NbCo₃Ge₂ in P6₃/mmc; MACE-MPA-0 (machine-learned potential); elastic stiffness coefficient c44 70.86 GPa; Poisson's ratio ν_H in the Hill approximation 0.334; longitudinal acoustic velocity (polycrystalline average) 6.009 km s⁻¹; transverse wave speed c_T in a polycrystalline solid 3.003 km s⁻¹; θ_D from elastic constants 428.6 K